First-principles data

Calculations on the (010) surface of La2ZnSi [P21/m] (6.2 Å film) with vdW-DF3-opt1 yield a DOS within ~0.2 eV of EF of 1.119 states/eV per atom. Calculations on Pd3Sn [I4/mmm] with SOGGA yield a DOS within ~0.2 eV of EF of 0.355 states/eV per atom and a Fermi-surface average of vF of 7.753 10⁵ m/s. Calculations on the (11-20) surface of Fe4Ni3 [R3m] (d_slab = 6.2 Å) with DFT-PBEsol yield a DOS within ~0.2 eV of EF of 1.003 states/eV per atom, a spin polarisation near the Fermi level of -59.24 % and a maximum local spin moment of 2.968 μB. With TASK, we obtain for the (110) surface of Zr2Ta3C5 [I4/mmm] (d_slab = 9.1 Å) a DOS within ~0.2 eV of EF of 0.202 states/eV per atom. Calculations on the (100) surface of CaSn4Se6 [Cmm2] (d_slab = 8.7 Å) with hybrid DFT (HSE06) yield a DOS within ~0.2 eV of EF of 0.283 states/eV per atom. With DFT (r2SCAN), we obtain for the (010) surface of Sr2Ag2Ge [C2/c] (d_slab = 11.9 Å) a DOS within ~0.2 eV of EF of 0.410 states/eV per atom. Calculations on Ta8Pd [I4/mmm] with DFT-PBEsol yield a DOS within ~0.2 eV of EF of 0.749 states/eV per atom, a Hill-averaged shear modulus GH of 76.56 GPa, an E_Hill of 205.0 GPa, an elastic modulus C11 of 301.3 GPa, an elastic modulus C12 of 173.8 GPa and an elastic modulus C13 of 167.0 GPa. Calculations on the (10-10) surface of WCo4Al [P-3m1] (d_slab = 4.0 Å) with hybrid DFT (HSE06) yield a DOS within ~0.2 eV of EF of 0.307 states/eV per atom, a spin polarisation near the Fermi level of 11.78 % and a maximum local spin moment of 2.250 μB. Calculations on Y5PtZn4 [P4/mmm] with DFT-PBEsol yield a DOS within ~0.2 eV of EF of 0.857 states/eV per atom, a Hill-averaged shear modulus GH of 37.22 GPa, an E_Hill of 95.73 GPa, an elastic modulus C11 of 114.9 GPa, an elastic modulus C12 of 59.81 GPa and an elastic modulus C13 of 55.67 GPa. With DFT (LDA), we obtain for a thin (001)-oriented layer of LaRhAl2 (~11 Å thick, indexed on the ordered crystal's axes) a DOS within ~0.2 eV of EF of 0.651 states/eV per atom. With DFT (r2SCAN), we obtain for a thin (110)-oriented layer of MnFe2Ge (slab thickness of about 8 Å) a DOS within ~0.2 eV of EF of 0.581 states/eV per atom, a spin polarisation near the Fermi level of -27.52 % and a maximum local spin moment of 3.522 μB. With DFT-PBEsol, we obtain for a thin (110)-oriented layer of TiNbMnRu (approximately 9 Å thick, with Re on the outermost Mn sites) a DOS within ~0.2 eV of EF of 0.812 states/eV per atom.